{"compound": "ordered Hf0.5Zr0.5O2", "space_group": "Pc", "system": "Zn-for-Hf substitution (Zn_Hf), polar orthorhombic phase, Hf and Zr in alternate (001) planes, charge -1, spin 1/2, about C1 symmetry, nucleus: O with 2 Hf at 2.02 to 2.22 Å and 1 Zr at 2.17 Å, 2.59 Å from the atom with the most spin", "method": "r2SCAN on HSE06 geometries", "remark": "this charge is never the stable one; in a test radical the isotropic part was over 25% off the all-electron value", "¹⁷O Fermi contact term [MHz]": -18.5, "A_dip(¹⁷O) (A∥ = A_iso + 2A_dip) [MHz]": -16.1}
{"compound": "HfO2", "space_group": "Pca21", "system": "Si on Hf's site next to Si on Hf's site, charge -1, spin 1/2, about C1 symmetry, nucleus: O with 3 Hf at 2.07 to 2.12 Å, 2.85 Å from the atom with the most spin", "method": "DD-PBE0 on HSE06 geometries", "remark": "this charge is never the stable one; the electron may be partly the host's own", "¹⁷O Fermi contact term [MHz]": -46.0, "A_dip(¹⁷O) (A∥ = A_iso + 2A_dip) [MHz]": -6.99, "nuclear quadrupole coupling constant of ¹⁷O [MHz]": 1.70, "site spin magnetisation (Voronoi-cell integration) [electrons]": 0.070}
{"compound": "cubic yttrium(III) oxide", "system": "Fe-for-Y substitution (Fe_Y), charge +1, spin 2, on the Y site with 6 O at a mean 2.28 Å, about Ci symmetry, nucleus: O with 1 Fe at 2.24 Å and 3 Y at 2.24 to 2.29 Å, 2.24 Å from the atom with the most spin, mean of 2 alike", "method": "DD-PBE0 on HSE06 geometries", "¹⁷O Fermi contact term [MHz]": -12.1, "A_dip(¹⁷O) (A∥ = A_iso + 2A_dip) [MHz]": -4.26, "nuclear quadrupole coupling constant of ¹⁷O [MHz]": -2.70, "site spin magnetisation (Voronoi-cell integration) [electrons]": 0.110}
{"compound": "monoclinic ZrO2", "space_group": "P21/c", "system": "N on O's site next to Y on Zr's site, charge -1, spin 1/2, on the O site with 4 Zr at a mean 2.21 Å, about C1 symmetry, nucleus: O with 2 Zr at 2.01 to 2.10 Å and 1 Y at 2.18 Å, 2.68 Å from the atom with the most spin", "method": "HSE", "remark": "this charge is never the stable one", "¹⁷O Fermi contact term [MHz]": -7.63, "A_dip(¹⁷O) (A∥ = A_iso + 2A_dip) [MHz]": -4.81, "nuclear quadrupole coupling constant of ¹⁷O [MHz]": -0.92, "EFG asymmetry parameter η": 0.02, "site spin magnetisation (Voronoi-cell integration) [electrons]": 0.026, "local s-channel spin population (PAW-sphere projection) [electrons]": 0.001}
{"compound": "alpha-Al2O3", "space_group": "R-3c", "system": "Y on Al's site next to a vacancy of O, charge +1, spin 1/2, about C1 symmetry, nucleus: O with 4 Al at 1.91 to 1.98 Å, 4.24 Å from the atom with the most spin", "method": "HSE", "¹⁷O Fermi contact term [MHz]": -24.3, "A_dip(¹⁷O) (A∥ = A_iso + 2A_dip) [MHz]": -4.21, "nuclear quadrupole coupling constant of ¹⁷O [MHz]": 2.90, "EFG asymmetry parameter η": 0.34, "site spin magnetisation (Voronoi-cell integration) [electrons]": 0.033, "local s-channel spin population (PAW-sphere projection) [electrons]": 0.003}
{"compound": "alpha-quartz SiO2", "space_group": "P3221", "system": "Ga on Si's site next to interstitial Cu, charge -1, spin 1/2, about C1 symmetry, nucleus: O with 1 Si at 1.60 Å, 1 Ga at 1.85 Å and 1 Cu at 1.96 Å, 1.96 Å from the atom with the most spin", "method": "r2SCAN on HSE06 geometries", "remark": "this charge is never the stable one; in a test radical the isotropic part was over 25% off the all-electron value", "¹⁷O Fermi contact term [MHz]": -50.9, "A_dip(¹⁷O) (A∥ = A_iso + 2A_dip) [MHz]": -4.38}
{"compound": "zircon-type hafnium orthosilicate", "system": "Mn-for-Hf substitution (Mn_Hf), charge +2, spin 5/2, about Cs symmetry, nucleus: O with 1 Si at 1.63 Å and 2 Hf at 2.14 to 2.24 Å, 5.12 Å from the atom with the most spin, mean of 2 alike", "method": "r2SCAN on HSE06 geometries", "remark": "in a test radical the isotropic part was over 25% off the all-electron value", "¹⁷O Fermi contact term [MHz]": -2.70, "A_dip(¹⁷O) (A∥ = A_iso + 2A_dip) [MHz]": -2.40}